the gas-phase dissociative ionization e⁻ + PO(OMe)2 → PO(OMe)⁺ + OCH3 + 2 e⁻; ωB97M-V//ωB97X-D3(BJ) (remark: not checked against measurements); 0 K thermochemical limit for the reaction: 12.23 eV
gas-phase reaction e + MoF(NH₂) → NH₂⁺ + MoF + 2e; ωB97M-V//ωB97X-D3(BJ) (remark: not checked against measurements); 0 K thermochemical limit for the reaction: 14.59 eV
electron-impact dissociative attachment of CFClBr₂ gas forming CFBr₂ and Cl⁻; PBE0-D3(BJ)//ωB97X-D3(BJ) (remark: not checked against measurements); 0 K thermochemical limit for the reaction: -0.43 eV
the gas-phase dissociative electron attachment e⁻ + MgH2 → MgH + H⁻; CCSD(T)//ωB97X-D3(BJ) (remark: not checked against measurements); 0 K thermochemical limit for the reaction: 2.27 eV
the gas-phase dissociative ionization e⁻ + Si(NMe2)(OMe)2 → Si(OMe)2 + NMe2⁺ + 2 e⁻; r2SCAN-D4//ωB97X-D3(BJ) (remark: not checked against measurements; a ground state's spin is unsure; the ion is taken intact, though it has a lower isomer); 0 K thermochemical limit for the reaction: 10.61 eV
dissociative electron ionisation of an isolated PO₂Cl molecule giving neutral PO₂, Cl⁺ and 2 outgoing electrons; CCSD(T)//ωB97X-D3(BJ) (remark: not checked against measurements); 0 K thermochemical limit for the reaction: 16.33 eV
dissociative ionization of gas-phase AsHBr₂ by electron impact to give AsBr₂⁺ + H + 2e⁻; B2GP-PLYP-D3(BJ)//ωB97X-D3(BJ) (remark: not checked against measurements); 0 K thermochemical limit for the reaction: 11.00 eV
the gas-phase dissociative electron attachment e⁻ + SBr → S⁻ + Br; PBE0-D3(BJ)//ωB97X-D3(BJ) (remark: not checked against measurements); 0 K thermochemical limit for the reaction: 0.57 eV